Formula	Case	Theory	Remark	Result
fluorinated (-111)-oriented slab of monoclinic HfO2 with 18.3 × 10¹⁴ fluorine atoms per cm²	reaction Hf(PEt3)* + PEt3(g) → Hf(PEt3)2* at a top Hf atom (originally bonded to 6 F; already out on the surface, 6.3 Å from its lattice site), surface: rebuilt, cell area: 1.31 nm²	RPBE//r²SCAN+rVV10	not checked against measurements; crowded by its periodic images; the surface has many rebuilt forms, and lower ones may exist; the surface is metastable, as it has a lower form	ligand uptake energy (negative = exothermic) -0.10 eV
amorphous InGaZnO_x (In/Ga/Zn molar ratio 3/1/2)	O atom (bonded to 1 In, 1 Ga and 1 Zn; 4.00 Å from the defect) at interstitial H (charge -1; as H on metal; nearest metals In at 1.8 Å, Zn at 2.0 Å, Ga at 2.7 Å, In at 2.8 Å and Zn at 2.9 Å)	LAK on r²SCAN geometries	such values missed their lab check; a learned potential made the glass; usually not the lowest form at this charge; includes a lasting rearrangement of the glass	¹⁷O quadrupole coupling C_Q (eQV_zz/h) 3.75 MHz
a-InGaO (In:Ga = 1:5)	O atom (bonded to 1 In and 2 Ga; 2.08 Å from the defect) at an O vacancy (charge +2; the missing O was bonded to 3 Ga; nearest metals Ga at 1.9 Å, Ga at 1.9 Å, Ga at 2.0 Å, Ga at 3.5 Å and Ga at 3.6 Å)	LAK on r²SCAN geometries	such values missed their lab check; a learned potential made the glass	¹⁷O quadrupole coupling C_Q (eQV_zz/h) 5.72 MHz
gas-phase dissociation LaCl2(NHtBu) → LaCl(NHtBu) + Cl	-	ωB97M-V//ωB97X-D3(BJ)	not checked against measurements	BDE at 0 K 5.44 eV